| formula | symmetry | theory | remark | net magnetic moment [μB/atom] |
|---|---|---|---|---|
| CrFe$_{5}$Al$_{2}$ | I4/mmm | r2SCAN meta-GGA | doubtful: it relaxed to a cell whose proportions differ from the given one's by over 8% | 1.52 |